Simulation summary

GeIn₂S₂Te₂ (space group Imm2); r2SCAN; ΔEf -0.28 eV per atom
ordered CdS₀.₆Se₀.₄ (space group I4̄m2); LDA; ΔEf -0.61 eV per atom
ordered In₀.₅Ga₀.₅Se (space group P3m1); PBE+D3(BJ); ΔEf -0.51 eV per atom
Mg4SSe2Te (space group P3m1); PET-OMAD-S (machine-learned potential); ΔEf -1.14 eV per atom
ordered Hf₀.₅Zr₀.₅S₂ (space group P3̄m1); PBE+D3(BJ); ΔEf -1.68 eV per atom
Hg₂KRbF₆ (space group P4/mmm); PBEsol; ΔEf -1.96 eV per atom
Cd2STe (space group Cm); LDA (remark: doubtful: it includes the strain energy of another functional's geometry); ΔEf -0.45 eV per atom
InAsS2 (space group P-6m2); PET-MAD-S 1.6 (machine-learned potential); ΔEf 0.04 eV per atom